Calculated properties

According to AM05, a neutral Sn vacancy (V_Sn) (4-fold site) in Ir₄Sn₃Sr₂Zn (space group P4̄m2) (supercell size: 30 atoms, reference: pure elements) (remark: doubtful: it includes the strain energy of another functional's geometry) has an energy of formation of 2.92 eV.